{"compound": "orthorhombic V₃HfC₂N₂", "space_group": "Pmmm", "method": "optB86b-vdW", "density of states N(E) averaged over approximately E_F ± 0.2 eV [states/eV per atom]": 0.595}
{"compound": "monoclinic In₂ScYN₄", "space_group": "P2/m", "method": "WC", "remark": "doubtful: it includes the strain energy of another functional's geometry", "formation energy per atom [eV per atom]": -0.9}
{"compound": "BiAuTe2", "space_group": "R-3m", "method": "OFR2", "cell volume per atom [Å³ per atom]": 38}
{"compound": "β-platinum dioxide", "system": "ε_[001] = -4.5%, uniaxial", "method": "WC", "cell volume per atom [Å³ per atom]": 10}
{"compound": "Na2SiTeO6", "space_group": "R3", "method": "DFT (PBEsol)", "static dielectric constant κ": 8}
{"compound": "orthorhombic GaZnLa", "space_group": "Imm2", "method": "PET-MAD-S 1.6 (machine-learned potential)", "B_0 [GPa]": 34}
{"compound": "rhombohedral In₄NP₃", "space_group": "R3m", "system": "+1% biaxial strain parallel to (0001)", "method": "HSEsol", "cell volume per atom [Å³ per atom]": 23}
{"compound": "TiMoS2Te2", "space_group": "P-6m2", "method": "vdW-DF-C09", "remark": "doubtful: it includes the strain energy of another functional's geometry", "formation energy per atom [eV per atom]": -0.8}